Computed values

WC run on fluorite-type Al2Pt in Fm-3m, (110) plane strained biaxially by +2.4% finished: density of states within about 0.2 eV of the Fermi energy = 0.398 states/eV per atom, ⟨vF⟩ = 9.710 10⁵ m/s
PBEsol run on tetragonal TiTaC2 in P-4m2 finished: density of states within about 0.2 eV of the Fermi energy = 0.354 states/eV per atom, ⟨vF⟩ = 5.508 10⁵ m/s, direction-averaged Drude plasma frequency = 4.707 eV, ωp (basal plane) = 4.713 eV, c-axis Drude plasma frequency = 4.694 eV, mean ρ0 × λ over crystal directions = 12.74 10⁻¹⁶ Ω m²
PBEsol run on trigonal Ru2Pt in P-3m1 finished: density of states within about 0.2 eV of the Fermi energy = 1.023 states/eV per atom, ⟨vF⟩ = 5.234 10⁵ m/s, direction-averaged Drude plasma frequency = 8.072 eV, ωp (basal plane) = 8.885 eV, c-axis Drude plasma frequency = 6.131 eV, mean ρ0 × λ over crystal directions = 4.701 10⁻¹⁶ Ω m²
PBEsol run on tetragonal AlNaSi in P4/nmm, at 6 GPa finished: density of states within about 0.2 eV of the Fermi energy = 0.157 states/eV per atom
PBE run on hcp Y, (11-20) plane strained biaxially by +1.5% finished: density of states within about 0.2 eV of the Fermi energy = 2.035 states/eV per atom, ⟨vF⟩ = 2.516 10⁵ m/s, strain energy = 4.474 meV atom⁻¹, mean in-plane stress (negative in compression) = 1.236 GPa
r2SCAN run on orthorhombic OsB2 in Pmmn finished: density of states within about 0.2 eV of the Fermi energy = 0.184 states/eV per atom, direction-averaged Drude plasma frequency = 4.623 eV, mean ρ0 × λ over crystal directions = 15.65 10⁻¹⁶ Ω m²
WC run on orthorhombic Cu2TaTi in Pmmm finished: density of states within about 0.2 eV of the Fermi energy = 0.937 states/eV per atom, ⟨vF⟩ = 4.008 10⁵ m/s
LDA run on hcp Zn, at 5 GPa finished: density of states within about 0.2 eV of the Fermi energy = 0.162 states/eV per atom, ⟨vF⟩ = 14.72 10⁵ m/s
r2SCAN run on trigonal Al2MoV3N2 in P3m1 finished: density of states within about 0.2 eV of the Fermi energy = 0.679 states/eV per atom
LDA run on hexagonal VNb2N3 in P-6m2 finished: density of states within about 0.2 eV of the Fermi energy = 0.153 states/eV per atom
PBEsol run on B2 LaMg in Pm-3m finished: density of states within about 0.2 eV of the Fermi energy = 0.989 states/eV per atom, ⟨vF⟩ = 3.722 10⁵ m/s, isotropic shear modulus μ (Hill approximation) = 20.85 GPa, VRH-averaged elastic modulus E = 52.58 GPa, elastic stiffness coefficient c11 = 47.36 GPa, elastic stiffness coefficient c12 = 31.32 GPa
PBEsol run on cubic SnGe in F-43m, +3% biaxial (001) strain at constant perpendicular cell length finished: density of states within about 0.2 eV of the Fermi energy = 0.076 states/eV per atom, strain energy = 16.28 meV atom⁻¹, mean in-plane stress (negative in compression) = 2.931 GPa